{"formula": "CuCr4VS8", "sg": "P3m1", "xc": "DFT (r2SCAN)", "maximum local magnetic moment [μB]": 2.71, "magnetization [T]": 0.00, "FM stabilisation energy against the most favourable competing order [meV per magnetic atom]": -4}
{"formula": "Ti4Te5", "sg": "P-1", "xc": "r2SCAN+rVV10", "remark": "the magnetic order is undecided", "maximum local magnetic moment [μB]": 1.24, "magnetization [T]": 0.21, "magnitude of the spin polarisation P at the Fermi energy [%]": 80}